Simulation summary

r2SCAN predicts that FeCo3Ni4 in I4/mmm has a mass density of 9.04 g/cc, a ΔE vs. competing phases of 15 meV atom⁻¹, a cohesive energy of 4.72 eV/atom and an electronic density of states at the Fermi level N(E_F) of 0.46 per eV per atom. r2SCAN predicts that Gd2Au4O9 in P4_2/mnm has a mass density of 9.72 g/cc, a ΔE vs. competing phases of 68 meV atom⁻¹ and a cohesive energy of 4.50 eV/atom.